crystal; symmetry; method; long-wavelength refractive index; high-frequency relative permittivity; index of refraction at 589 nm; zero-frequency electronic birefringence Δn(0); Δn(589 nm); Abbe number
C₁₇H₁₅NO₃; No. 2; r2SCAN+rVV10 shifted to the HSE06 gap; 1.84; 3.40; 1.93; 0.296; 0.363; 12